Crystal	Method	Remark	Result
the reaction CH2C(O)O* → CHC(O)O* + H* on Rh(211)	optB88-vdW//rev-vdW-DF2	not checked against measurements	ΔE_rxn (species adsorbed separately) 0.15 eV
gas-phase dissociative electron attachment e⁻ + ZnH(OtBu) → ZnH + OtBu⁻	ωB97M-V//ωB97X-D3(BJ)	not checked against measurements	reaction threshold energy from thermochemistry at 0 K 2.03 eV